First-principles data

r2SCAN+rVV10 gives C13H16N2O4 (P-1) a C 2p orbital occupancy per atom of 2.7, a VBM-referenced center of mass of the occupied C 2p partial DOS of -5.01 eV, a H 1s orbital occupancy per atom of 0.6, a VBM-referenced center of mass of the occupied H 1s partial DOS of -5.80 eV, an O 2p orbital occupancy per atom of 4.8 and a VBM-referenced center of mass of the occupied O 2p partial DOS of -4.08 eV.

r²SCAN gives Zr2NbPt (P4/mmm) a Zr 4d orbital occupancy per atom of 3.0, a centre of gravity of the occupied Zr 4d states with respect to the Fermi energy of -1.95 eV, a Nb 4d orbital occupancy per atom of 4.5, a centre of gravity of the occupied Nb 4d states with respect to the Fermi energy of -1.28 eV, a Pt 5d orbital occupancy per atom of 8.8 and a centre of gravity of the occupied Pt 5d states with respect to the Fermi energy of -3.96 eV.

r²SCAN predicts that MgPd6Ag3 (P21/m) has a Pd 4d orbital occupancy per atom of 9.5, a centre of gravity of the occupied Pd 4d states with respect to the Fermi energy of -2.24 eV, an Ag 4d orbital occupancy per atom of 9.8 and a centre of gravity of the occupied Ag 4d states with respect to the Fermi energy of -4.33 eV.

r2SCAN+rVV10 gives C10H19N2O5P (P-1) a C 2p orbital occupancy per atom of 2.8, a VBM-referenced center of mass of the occupied C 2p partial DOS of -4.05 eV, a H 1s orbital occupancy per atom of 0.7, a VBM-referenced center of mass of the occupied H 1s partial DOS of -5.40 eV, a P 3p orbital occupancy per atom of 1.1 and a VBM-referenced center of mass of the occupied P 3p partial DOS of -5.09 eV.